Simulation summary

HSEsol run on cubic Cd3ZnTe4 (P-43m) finished: calculated band gap = 1.6 eV
DFT-r2SCAN run on cubic LiRuAl2 (Fm-3m), (3 3 1) surface finished: work function = 4.0 eV